Calculated properties

With HSE06, we obtain for La substituting for Y (3-fold site) in orthorhombic Y5Ir2Ga [Fmmm] (substituted fraction x = 1/20) a density of states within about 0.4 eV of the Fermi level of 0.777 states/eV per atom.
Calculations on Sc3Ru2Co [C2/m] with PBEsol yield a density of states within about 0.4 eV of the Fermi level of 0.856 states/eV per atom.
Calculations on Ga substituting for W in a sheet of WSeTe (25% Ga-doped) with r2SCAN+SOC yield a density of states within about 0.4 eV of the Fermi level of 0.354 states/eV per atom.
With PBEsol, we obtain for Zr substituting for Ti (site 1 of 2) in orthorhombic Ti3Rh [Cmcm] (substituted fraction x = 1/24) a density of states within about 0.4 eV of the Fermi level of 1.052 states/eV per atom.